DFT results

[strained cells' levels (r2SCAN, without spin-orbit coupling)] ZnAl2As4 (space group P21), temperature: 300, bands: hse06, carriers: holes, doping: 19: holes' deformation potential = 1.4 eV